r2SCAN gives the recoil ejection of Br from the surface of reconstructed amorphous InGaZnO4 with OH, then OH replaced by Br at 1.7 per nm² (Br bonded to 1 surface Ga atom and 0.85 Å lower than the highest atom, initial velocity along the outward normal, 1.16 nm² supercell, T = 0 K) (remark: a learned potential made the glass) a length of the Br-Ga bond anchoring it to the surface prior to recoil of 2.30 Å, a q_Bader of the kicked Br (before the kick) of -0.53 e and a mean partial charge from Bader analysis on the gallium attached to it before momentum transfer of 1.76 e.